## TaCl3 (C2/m)
vdW-DF-cx results
magnetization M: 0.0 μ_B/atom

## neodymium orthoferrite (Pnma)
revPBE+D3 results
remark: in its own antiferromagnetic order; 4f moments left out
magnetization M: 0.0 μ_B/atom